Pt5In (Cmmm); DFT (PBEsol); cell volume per atom 15.6 A^3/atom
TaMoGe2Si2 (Amm2, No. 38); PET-OMAD-S (machine-learned potential); cell volume per atom 14.6 A^3/atom
YLuBiSbO8 (C2, No. 5); SevenNet-0 (machine-learned potential); cell volume per atom 13.0 A^3/atom
Co3Ni2Si5 (P4/mmm); r2SCAN meta-GGA; cell volume per atom 10.6 A^3/atom